Simulation summary

MACE-MPA-0 (machine-learned potential) gives Ba2CoNbO6 (P4/mmm) a bulk elastic modulus of 114 GPa.
MACE-MPA-0 (machine-learned potential) predicts that Mg2ScNbO6 (P4/mmm) has an average volume per atom of 12.9 Å^3/atom.
LDA predicts that an atomically thin sheet of CuGaAsCl (in the CuScAsCl lattice) (remark: doubtful) has a workfunction of 4.28 eV.
r²SCAN predicts that cubic ZrO2 (Fm-3m) has a m_e* of 0.85 m₀.